First-principles data

Formula; Space group; System; Functional; Volume [Å³ per atom]
Zn4Hg3Se3Te4; R3m; (0001) biaxial strain, ε = +1%; GGA-PBEsol; 28.6
Sr2Au2Bi; P4/mbm; -; HSE; 29.0
Y2H2FBr3; P3m1; -; rev-vdW-DF2; 19.2
SrCaPd2In4Si2; C2; -; PET-OMAD-S (machine-learned potential); 21.7